Computed values

Sc7Hg4B12 [R-3m, No. 166] by r2SCAN => volumetric mass density 7.05 g cm⁻³, cohesive energy E_c 5.27 eV atom⁻¹, D(E_F) 0.338 per eV per atom
PdAl [P213] by r2SCAN => shear modulus G 74 GPa, elastic modulus (E) 192 GPa
V3Ni [Pm-3n], (110) surface by r2SCAN => surface energy 2.98 J/m^2
NiGaSb [F-43m] by RPA on RPBE's orbitals, for r2SCAN's lowest face => γ_RPA 0.85 J/m^2
Ag2HgSiSe3S [Cm, No. 8] by the study of doping limits (r2SCAN+rVV10, against HSE06's band edges) => n-type doping limit below the CBM 0.35 eV
Nb7V8AsO32 [P1] by r2SCAN+U => formation energy per atom -2.69 eV atom⁻¹
Al4RhF15 [R-3c, No. 167] by r2SCAN => volumetric mass density 3.80 g cm⁻³, decomposition energy (negative if stable) 20 meV per atom, cohesive energy E_c 5.09 eV atom⁻¹
Cs2CuAlCl5F [P-1, No. 2] by r2SCAN => bulk modulus B_0 8 GPa